Calculated properties

formula; system; functional; remark; E_seg vs. substitutional solute in bulk HfO2 (E_seg < 0: segregation favored) [eV]
substitutional Si replacing Hf at the monoclinic HfO2 (011) twin boundary; solute on the Hf sublattice 1.9 Å from the boundary plane, charge state 0, coverage one atom per 1.13 nm²; r²SCAN; not checked against measurements; -0.46